Calculated properties

At the PET-OMat-S (machine-learned potential) level, LiLa4AuO8 (space group Cmmm) (+4.5% uniaxial strain along [001], other dimensions held) shows an energy relative to the unstrained cell of 22.26 meV/atom and a uniaxial stress, positive in tension of 10.30 GPa.
At the DFT (PBEsol) level, ferroelectric LiTaO3 (space group R3c) shows a lattice constant a of 5.140 Å, a lattice constant c of 13.77 Å, a density of 7.460 g/cm³, a mean distance to the nearest neighbour of 1.940 Å, a shortest distance from Li to its first shell of neighbours of 2.039 Å and a longest distance from Li to its first shell of neighbours of 2.279 Å. Experiment gives it a = 5.153, c = 13.755 Å (rhombohedral) and a density of 7.45 g/cm³ (3m, single crystal).
At the DFT (PBE) level, NiCo2SiGe (space group P-6m2) (+1.5% biaxial strain in the (0001) plane) shows a lattice constant a of 3.846 Å, a lattice constant c of 4.938 Å, a density of 7.277 g/cm³, a mean distance to the nearest neighbour of 2.360 Å, a shortest distance from Ge to its first shell of neighbours of 2.469 Å and a longest distance from Ge to its first shell of neighbours of 2.535 Å.
According to DFT-LDA, InGaSSe (space group Pm, monoclinic) has a hole mass (harmonic mean over directions) of 0.167 m_e.